DFT results

| formula | case | functional | remark | isotropic ²⁷Al hyperfine coupling a [MHz] | axial ²⁷Al hyperfine coupling b (A∥ = a + 2b) [MHz] |
|---|---|---|---|---|---|
| sapphire (aluminum(III) oxide) | substitutional gallium impurity at the aluminum site (Ga_Al), charge -1, spin 1/2, about C3 symmetry, nucleus: Al with 6 O at 1.85 to 1.99 Å, 4.92 Å from the atom with the most spin, mean of 3 alike | HSE06 | this charge is never the stable one; the isotropic part lacks core polarization | 5.44 | 0.19 |